DFT results

Cu5NbO4 in P4/n was studied in r2SCAN meta-GGA, where its net magnetic moment equals 0.00 μB/atom. CrO3Ti17 in R3m was studied in DFT (PBEsol), where its net magnetic moment equals 0.00 μB/atom. S3Sn2Tl2 in C2/c was studied in r2SCAN+rVV10, where its net magnetic moment equals 0.00 μB/atom. Nb2O5V in P21 was studied in r2SCAN+U, where its net magnetic moment equals 0.00 μB/atom.